First-principles data

FeNi4 [No. 12], (100)-oriented surface, 3.6 Å thick film by optB88-vdW → net magnetic moment μ 1.10 μB per atom
Mn2CoO3 [No. 71] by DFT-PBEsol → net magnetic moment μ 1.89 μB per atom